DFT results

Formula  Symmetry  System  Functional  Remark  Result  measured
rhombohedral PbGe2Br6  R-3m  Va_Br^{0} center (site 1 of 3), 36-atom cell, chemical potentials of the pure elements  rVV10  -  formation energy 2.91 eV  -
CuAg3Zn2Sn2S8  P1  -  r2SCAN+SOC  -  Cu2ZnSnS4–Ag2ZnSnS4 mixing energy (Pmc21 endmembers as reference) 5.959 meV/atom  -
Ni2CuGe4  R-3m  (0001) surface, 16.2 Å film  r2SCAN  -  near-Fermi-level density of states (DOS, window half-width ≈ 0.2 eV) 0.422 states/eV per atom  -
rhombohedral MnC2O6  R-3  two-dimensional (2D) nanosheet, layer count 2  r2SCAN  -  harmonic average of the effective mass of holes over crystal directions 1.378 mₑ; maximum atom-resolved spin moment 2.696 Bohr magnetons  -
triclinic GaAlMgS2Se2  P1  -  HSE06  -  electron effective mass 0.26 mₑ  -
monoclinic PdBa2PH  P21/m  (010) face, film 4.4 angstroms in thickness  PBEsol  -  ionization potential (IP) 2.78 eV  -
tetragonal SnS2  I41/amd  -  vdW-DF-cx  -  calculated largest gap near E_F 1.153 eV; calculated energy gap between occupied and unoccupied states 1.153 eV  SnS2 (P-3m1): band gap 2.28 eV (single crystal, 300 K, indirect, XPS and IPES)
rhombohedral SnCu2Br6  R-3  two-dimensional (2D) nanosheet, layer count 4  LDA  -  ionization potential (IP) 6.10 eV  -
orthorhombic NiRuSi  Pnma  -  PBEsol  -  enthalpy of formation -0.58 eV/atom  -
trigonal BiSnAuPd  P3m1  Pd_Au^{0} center, 36-atom cell, chemical potentials of the pure elements  BEEF-vdW  doubtful: it includes the strain energy of another functional's geometry  formation energy -0.64 eV  -
NbNi6In  P4/mmm  -  PBEsol  -  cell volume per atom 12.2 Å^3/atom  -
Rb2NaP  P63/mmc  neutral Na vacancy, 32-atom cell  PBEsol  -  M_tot per cell 1 Bohr magnetons; maximum atom-resolved spin moment 0.233 Bohr magnetons  -
tetragonal CuAg4  I4/m  (100) face, film 9.5 angstroms in thickness  vdW-DF-C09  -  work function 4.06 eV  -
monoclinic ordered Ga0.5Al0.25In0.25P0.75As0.25  Cm  -  GFN1-xTB (tight binding)  -  cell volume per atom 23.0 Å^3/atom  -
monoclinic GaIn2BP4  Pm  -  GW (G0W0 from HSE06)  -  calculated largest gap near E_F 1.032 eV; calculated energy gap between occupied and unoccupied states 1.032 eV  -
tetragonal SnMgCs2Te4  I-42m  (100) face, film 9.0 angstroms in thickness  TASK  -  calculated bandgap 2.37 eV  -
triclinic VMo3S3Te5  P1  Ta_Mo center (site 1 of 3), 1-in-6 replacement  mBEEF  doubtful: it includes the strain energy of another functional's geometry  ΔE_sub -0.58 eV  -
BeSnSb2  -  (110) film, about 11 Å thick (on the ordered crystal's own axes), with Bi for the outermost Sb  PBEsol  -  average nearest-neighbor distance 2.531 angstrom; separation of the outermost nuclei along the surface normal 9.485 angstrom; d_NN between a substituted site and the rest of the film 2.478 angstrom  -
tetragonal ordered AlAs0.2Sb0.8  I-4  H_i^{0} center, 40 atoms per supercell  HSE12  -  calculated largest gap near E_F 0.934 eV; calculated energy gap between occupied and unoccupied states 0.848 eV; M_tot per cell 1 Bohr magnetons; maximum atom-resolved spin moment 0.340 Bohr magnetons  -
triclinic Al4In3P2As5  P1  Si_P center (site 2 of 2), 1-in-4 replacement  HSE06  -  calculated largest gap near E_F 1.440 eV; calculated energy gap between occupied and unoccupied states 0.000 eV  -
tetragonal Rh5Ge7  I4mm  Pb_Ge center (site 1 of 3), 1-in-21 replacement  HSE06  -  ΔE_sub 0.92 eV  -
orthorhombic ordered Zr0.75Hf0.25O2  Pmm2  N_O center (site 1 of 6), x_N = 12.5%  PBEsol  -  M_tot per cell 1 Bohr magnetons; maximum atom-resolved spin moment 0.512 Bohr magnetons  -
tetragonal Mg4BaGe3  P4/mmm  Ba_i^{0} center, 32 atoms per supercell  revTPSS  -  near-Fermi-level density of states (DOS, window half-width ≈ 0.4 eV) 0.208 states/eV per atom  -
Mg2Sc6O  Fm-3m  (111) surface, 20.8 Å film  MVS  -  near-Fermi-level density of states (DOS, window half-width ≈ 0.2 eV) 0.872 states/eV per atom  -